Computed values

We ran DFT-r2SCAN on the Si(Pb) defect in orthorhombic perovskite lead zirconium oxide (#55) (lattice site 4g, 4 bonds to O averaging 2.50 Å) and found that its nearest-neighbour Si–O distance, charge state +2 is 1.65 Å, its displacement of Si from the lattice site in charge state +2 is 0.76 Å, its nearest-neighbour Si–O distance, charge state 0 is 1.76 Å, its displacement of Si from the lattice site in charge state 0 is 0.63 Å, its nearest-neighbour Si–O distance, charge state -2 is 1.75 Å and its displacement of Si from the lattice site in charge state -2 is 0.66 Å.
When the Si(Hf) defect in ordered Hf0.5Zr0.5O2 (#2) (alloy with ordered site occupancies) is calculated with DFT-r2SCAN (remark: this charge state isn't settled), the nearest-neighbour Si–O distance, charge state +4 is 1.68 Å and the displacement of Si from the lattice site in charge state +4 is 0.58 Å.